sublimation of solid InBr$_{3}$ to gaseous InBr$_{3}$, layered crystal, C2/m, 2 formula units in the primitive cell; rev-vdW-DF2 (remark: this method missed its lab check on differences between like compounds; probably too high, as the crystal has no thermal expansion or disorder; the volume may be wrong, to judge by measurements); entropy change on sublimation at 298 K and 1 bar 196 J/(mol K)
solid Zr(NO3)4, molecular crystal, space group P21/c, 4 formula units per primitive cell, hypothetical packing copied from the Ti analogue; rev-vdW-DF2 (remark: this method missed its lab check on differences between like compounds; probably too high, as the crystal has no thermal expansion or disorder); entropy change on sublimation at 298 K and 1 bar 213 J/(mol K)
solid Sn(OCH2tBu)2, molecules joined by long bonds, space group P1, 2 formula units per primitive cell; rev-vdW-DF2 (remark: this method missed its lab check on differences between like compounds; probably too high, as the crystal has no thermal expansion or disorder); entropy change on sublimation at 298 K and 1 bar 257 J/(mol K)
the sublimation Ta2Cl10(s) → Ta2Cl10(g), molecular crystal, space group C2/m, 3 formula units per primitive cell; rev-vdW-DF2 (remark: this method missed its lab check on differences between like compounds; probably too high, as the crystal has no thermal expansion or disorder); entropy change on sublimation at 298 K and 1 bar 207 J/(mol K)
solid Ga(hfac)3, molecular crystal, space group P21/c, 4 formula units per primitive cell, hypothetical packing copied from the Cr analogue; rev-vdW-DF2 (remark: this method missed its lab check on differences between like compounds; probably too high, as the crystal has no thermal expansion or disorder; a very soft mode may overstate the entropy and pressure); entropy change on sublimation at 298 K and 1 bar 319 J/(mol K)
solid Sn(StBu)4, molecular solid, space group: P-421c, formula units per primitive cell: 2; rev-vdW-DF2 (remark: this method missed its lab check on differences between like compounds; probably too high, as the crystal has no thermal expansion or disorder); entropy change on sublimation at 298 K and 1 bar 241 J/(mol K)
solid Zr(C7H7)(C5H5) (C7H7 has SMILES C1=CC=C[CH-]C=C1), molecular solid, orthorhombic Pnma, 4 formula units per unit cell; rev-vdW-DF2 (remark: this method missed its lab check on differences between like compounds; probably too high, as the crystal has no thermal expansion or disorder; a very soft mode may overstate the entropy and pressure); entropy change on sublimation at 298 K and 1 bar 194 J/(mol K)
solid In(py)Br3, molecular crystal, space group Pbca, 8 formula units per primitive cell; rev-vdW-DF2 (remark: this method missed its lab check on differences between like compounds; probably too high, as the crystal has no thermal expansion or disorder; the crystal's structure is less sure, from a coarse mesh; a very soft mode may overstate the entropy and pressure); entropy change on sublimation at 298 K and 1 bar 205 J/(mol K)
solid Ga(C7H9N)Cl3 (C7H9N has SMILES Cc1cncc(C)c1), molecular crystal, space group P-1, 2 formula units per primitive cell; rev-vdW-DF2 (remark: this method missed its lab check on differences between like compounds; probably too high, as the crystal has no thermal expansion or disorder; a very soft mode may overstate the entropy and pressure); entropy change on sublimation at 298 K and 1 bar 227 J/(mol K)
solid Ti(C5H5)2(CH3Se)2 (CH3Se has SMILES C[Se-]), crystalline molecular solid of P41212 symmetry, 4 formula units per primitive unit cell; rev-vdW-DF2 (remark: this method missed its lab check on differences between like compounds; probably too high, as the crystal has no thermal expansion or disorder); entropy change on sublimation at 298 K and 1 bar 204 J/(mol K)
sublimation of solid Nb$_{2}$Cl$_{10}$ to gaseous Nb$_{2}$Cl$_{10}$, molecular solid, space group: P21/c, formula units per primitive cell: 2; rev-vdW-DF2 (remark: this method missed its lab check on differences between like compounds; probably too high, as the crystal has no thermal expansion or disorder); entropy change on sublimation at 298 K and 1 bar 202 J/(mol K)
solid Rh(cod)(C5H5), molecular crystal, SG P21/c, 4 f.u./primitive cell, hypothetical packing modeled on the Co analog; rev-vdW-DF2 (remark: this method missed its lab check on differences between like compounds; probably too high, as the crystal has no thermal expansion or disorder; a very soft mode may overstate the entropy and pressure); entropy change on sublimation at 298 K and 1 bar 208 J/(mol K)
sublimation In2(OtBu)6(s) → In2(OtBu)6(g), molecular crystal, space group P-1, 1 formula unit per primitive cell, an ordered model of a disordered crystal; rev-vdW-DF2 (remark: this method missed its lab check on differences between like compounds; probably too high, as the crystal has no thermal expansion or disorder; a very soft mode may overstate the entropy and pressure); entropy change on sublimation at 298 K and 1 bar 274 J/(mol K)
Ru(C$_{5}$H$_{5}$)$_{2}$ crystal, molecular solid, orthorhombic Pnma, 4 formula units per unit cell; rev-vdW-DF2 (remark: this method missed its lab check on differences between like compounds; probably too high, as the crystal has no thermal expansion or disorder); entropy change on sublimation at 298 K and 1 bar 181 J/(mol K)
the sublimation Hf2(C6H18N4Si)2(NMe2)4(s) → Hf2(C6H18N4Si)2(NMe2)4(g) (C6H18N4Si has SMILES CN(C)[Si]([N-2])(N(C)C)N(C)C), molecular crystal, space group P21/c, 2 formula units per primitive cell; rev-vdW-DF2 (remark: this method missed its lab check on differences between like compounds; probably too high, as the crystal has no thermal expansion or disorder); entropy change on sublimation at 298 K and 1 bar 307 J/(mol K)
SiF$_{4}$ crystal, hypothetical molecular solid isotypic with the germanium analogue, I-43m, Z(primitive) = 1; rev-vdW-DF2 (remark: this method missed its lab check on differences between like compounds; probably too high, as the crystal has no thermal expansion or disorder); entropy change on sublimation at 298 K and 1 bar 138 J/(mol K)
1/4 Ta$_{4}$F$_{20}$(s) → TaF$_{5}$(g), 1 formula unit per primitive cell of the C2/m molecular crystal; rev-vdW-DF2 (remark: this method missed its lab check on differences between like compounds; probably too high, as the crystal has no thermal expansion or disorder; a very soft mode may overstate the entropy and pressure); entropy change on sublimation at 298 K and 1 bar 186 J/(mol K)
solid Ga(dmap)2(Me), molecular solid, space group: P-1, formula units per primitive cell: 2; rev-vdW-DF2 (remark: this method missed its lab check on differences between like compounds; probably too high, as the crystal has no thermal expansion or disorder); entropy change on sublimation at 298 K and 1 bar 225 J/(mol K)
GeH$_{4}$ crystal, crystalline molecular solid of P212121 symmetry, 4 formula units per primitive unit cell; rev-vdW-DF2 (remark: this method missed its lab check on differences between like compounds; probably too high, as the crystal has no thermal expansion or disorder); entropy change on sublimation at 298 K and 1 bar 108 J/(mol K)
solid C8H20Sb2 (SMILES C[CH2][Sb]([CH2]C)[Sb]([CH2]C)[CH2]C), molecular crystal, space group P-1, 2 formula units per primitive cell; rev-vdW-DF2 (remark: this method missed its lab check on differences between like compounds; probably too high, as the crystal has no thermal expansion or disorder; the crystal's bond lengths may be wrong, to judge by measurements); entropy change on sublimation at 298 K and 1 bar 232 J/(mol K)
GeBr$_{4}$ crystal, molecular solid, space group: P21/c, formula units per primitive cell: 4; rev-vdW-DF2 (remark: this method missed its lab check on differences between like compounds; probably too high, as the crystal has no thermal expansion or disorder); entropy change on sublimation at 298 K and 1 bar 157 J/(mol K)
solid In(iPr-amd)3, molecular crystal, space group R3, 1 formula unit per primitive cell, an ordered model of a disordered crystal; rev-vdW-DF2 (remark: this method missed its lab check on differences between like compounds; probably too high, as the crystal has no thermal expansion or disorder); entropy change on sublimation at 298 K and 1 bar 258 J/(mol K)
sublimation of solid ZnCl$_{2}$ to gaseous ZnCl$_{2}$, framework structure, space group I-42d, 2 formula units per primitive cell; rev-vdW-DF2 (remark: this method missed its lab check on differences between like compounds; probably too high, as the crystal has no thermal expansion or disorder); entropy change on sublimation at 298 K and 1 bar 165 J/(mol K)
solid In(C4H10NO)(Me)2 (C4H10NO has SMILES CNCCC[O-]), molecular crystal, space group P21, 2 formula units per primitive cell, hypothetical packing copied from the Ga analogue; rev-vdW-DF2 (remark: this method missed its lab check on differences between like compounds; probably too high, as the crystal has no thermal expansion or disorder; the real compound may be bridged, and far less volatile; a very soft mode may overstate the entropy and pressure); entropy change on sublimation at 298 K and 1 bar 224 J/(mol K)
solid Co(cod)(C5H5), molecular solid, space group: P21/c, formula units per primitive cell: 4; rev-vdW-DF2 (remark: this method missed its lab check on differences between like compounds; probably too high, as the crystal has no thermal expansion or disorder; a very soft mode may overstate the entropy and pressure); entropy change on sublimation at 298 K and 1 bar 210 J/(mol K)
sublimation Al2(dmae)2Cl4(s) → Al2(dmae)2Cl4(g), molecular crystal, SG P21/c, 2 f.u./primitive cell, hypothetical packing modeled on the Ga analog; rev-vdW-DF2 (remark: this method missed its lab check on differences between like compounds; probably too high, as the crystal has no thermal expansion or disorder); entropy change on sublimation at 298 K and 1 bar 210 J/(mol K)
sublimation 1/2 Ga2(C2H7N2)2H4(s) → GaC2H9N2(g) (C2H7N2 has SMILES CN(C)[NH-]), molecular crystal, space group Cc, 2 formula units per primitive cell; rev-vdW-DF2 (remark: this method missed its lab check on differences between like compounds; probably too high, as the crystal has no thermal expansion or disorder); entropy change on sublimation at 298 K and 1 bar 208 J/(mol K)
solid Ru(C6H4N)(C5H5) (C6H4N has SMILES [N-]=C=C1C=CC=C1), molecular crystal, space group P212121, 4 formula units per primitive cell, hypothetical packing copied from the Fe analogue; rev-vdW-DF2 (remark: this method missed its lab check on differences between like compounds; probably too high, as the crystal has no thermal expansion or disorder); entropy change on sublimation at 298 K and 1 bar 205 J/(mol K)
WF$_{6}$ crystal, molecular solid, orthorhombic Pnma, 4 formula units per unit cell; rev-vdW-DF2 (remark: this method missed its lab check on differences between like compounds; probably too high, as the crystal has no thermal expansion or disorder; the volume may be wrong, to judge by measurements); entropy change on sublimation at 298 K and 1 bar 153 J/(mol K)
Mn(CO)₅H (solid), molecular solid, C2/c, 4 f.u. per primitive cell; rev-vdW-DF2 (remark: this method missed its lab check on differences between like compounds; probably too high, as the crystal has no thermal expansion or disorder); entropy change on sublimation at 298 K and 1 bar 188 J/(mol K)
sublimation of 2 HfI$_{4}$(s) to Hf$_{2}$I$_{8}$(g), polymeric chains, space group C2/c, 4 formula units in the primitive cell; rev-vdW-DF2 (remark: this method missed its lab check on differences between like compounds; probably too high, as the crystal has no thermal expansion or disorder; the crystal's vibrations may need more k-points); entropy change on sublimation at 298 K and 1 bar 256 J/(mol K)
solid C3H9NOSi (SMILES CC(C)=NO[SiH3]), molecular crystal, space group P21/c, 4 formula units per primitive cell; rev-vdW-DF2 (remark: this method missed its lab check on differences between like compounds; probably too high, as the crystal has no thermal expansion or disorder); entropy change on sublimation at 298 K and 1 bar 202 J/(mol K)